perovskite SrZrO3 with 2 N for O and 1 O vacancy in 8 formula units, lowest arrangement found, stress-free, space group P1, pseudocubic axes a ≤ b ≤ c, single domain at 0 K and fixed strain; r2SCAN+rVV10 with PBEsol's Born charges and ε∞ (remark: not checked against measurements; the cell is polar, so this may be a frozen ferroelectric's response); large-signal permittivity along b over ±1 MV/cm: 33.7; b-axis induced polarization at E = 1 MV/cm (stiffer bias polarity): 2.89 μC cm⁻²; stored energy density ∫E dP from 0 to 1 MV/cm along b, on the stiffer side of the P–E curve: 1.43 J/cm³; induced polarisation along the b axis at 1 MV/cm (softer polarity): 2.90 μC cm⁻²; energy-storage density W at E = 1 MV/cm (E ∥ b, softer polarity): 1.45 J/cm³
Zn/W co-substituted anatase TiO$_2$ with 1 Zn and 1 W on the Ti sublattice per 16 f.u., lowest-energy arrangement from the search, unstressed, space group Pmm2 (No. 25), ideal-anatase axes a ≤ b, single-domain, T = 0 K, strain held fixed; r2SCAN+rVV10 with PBEsol's Born charges and ε∞ (remark: this method missed its lab check); relative permittivity ε$_r$ in the a direction from the D–E chord between ±1 MV/cm: 65.1; P$_{ind}$ along a at 1 MV/cm: 5.67 μC cm⁻²; volumetric energy density on charging to 1 MV cm⁻¹ along a: 2.74 J/cm³
Be-doped rock-salt SrO (1 Be replacing Sr in 16 formula units), fully relaxed, space group R3m, pseudocubic a ≤ b ≤ c, single-domain response at constant strain, 0 K; PBEsol (remark: not checked against measurements); c-axis relative permittivity between −1 and +1 MV/cm: 17.6; electric-field-induced polarisation in the c direction at 1 MV/cm: 1.47 μC cm⁻²; dielectric energy density at an applied field of 1 MV/cm in the c direction: 0.74 J/cm³
rutile TiO2 with 1 In for Ti and 1 Sb for Ti in 16 formula units, lowest arrangement found, stress-free, space group Cm, the ideal rutile cell's axes a ≤ b, single domain at 0 K and fixed strain; PBEsol (remark: the same calculation in r2SCAN+rVV10 missed its lab check; the rutile cell can't hold a distortion that may lower it; functionals disagree on whether it's polar; seems to include a switch that may be irreversible; the cell is polar, so this may be a frozen ferroelectric's response; undoped rutile TiO2 comes out much too soft); large-signal permittivity along b over ±1 MV/cm: 267; b-axis induced polarization at E = 1 MV/cm (stiffer bias polarity): 17.38 μC cm⁻²; stored energy density ∫E dP from 0 to 1 MV/cm along b, on the stiffer side of the P–E curve: 4.61 J/cm³; induced polarisation along the b axis at 1 MV/cm (softer polarity): 29.72 μC cm⁻²; energy-storage density W at E = 1 MV/cm (E ∥ b, softer polarity): 4.62 J/cm³